Calculations on η2-CuAl (C2/m) (monocrystalline with (001) top facet, current flow along [010], zero surface specularity) with r2SCAN + a Boltzmann size-effect model (remark: not checked against measurements; its bulk resistivity comes from a calculation that missed its lab check) yield a 295 K resistivity of a square nanowire, 5 nm × 5 nm cross-section of 25.4 μΩ cm, a 295 K resistivity of a square nanowire, 10 nm × 10 nm cross-section of 14.6 μΩ cm and a 295 K resistivity of a square nanowire, 20 nm × 20 nm cross-section of 9.16 μΩ cm.
With PBEsol + a Boltzmann size-effect model, we obtain for Cd3In (Pm-3m) (no grain boundaries, completely diffuse surface scattering, orientation average) (remark: not checked against measurements; its bulk resistivity comes from a calculation that missed its lab check; the lattice has imaginary phonons at 295 K in one or more functionals) a 295 K resistivity of a square nanowire, 5 nm × 5 nm cross-section of 23.9 μΩ cm, a 295 K resistivity of a square nanowire, 10 nm × 10 nm cross-section of 15.8 μΩ cm, a 295 K resistivity of a square nanowire, 20 nm × 20 nm cross-section of 11.6 μΩ cm and a 295 K resistivity of a square nanowire, 50 nm × 50 nm cross-section of 9.26 μΩ cm.
With r2SCAN + a Boltzmann size-effect model, we obtain for Mg2Rh (I4/mmm) ((111) top surface, current along [1-10], single crystal with fully diffuse surfaces) (remark: not checked against measurements; its bulk resistivity comes from a calculation that missed its lab check) a 295 K resistivity of a square nanowire, 5 nm × 5 nm cross-section of 34.1 μΩ cm, a 295 K resistivity of a square nanowire, 10 nm × 10 nm cross-section of 20.4 μΩ cm and a 295 K resistivity of a square nanowire, 20 nm × 20 nm cross-section of 13.5 μΩ cm.
With r2SCAN + a Boltzmann size-effect model, we obtain for Os2Al3 (I4/mmm) ((101) single crystal, in-plane transport perpendicular to [010], fully diffuse surface scattering (p = 0)) (remark: not checked against measurements; its bulk resistivity comes from a calculation that missed its lab check) a 295 K resistivity of a square nanowire, 5 nm × 5 nm cross-section of 135 μΩ cm, a 295 K resistivity of a square nanowire, 10 nm × 10 nm cross-section of 85.2 μΩ cm and a 295 K resistivity of a square nanowire, 20 nm × 20 nm cross-section of 61.1 μΩ cm.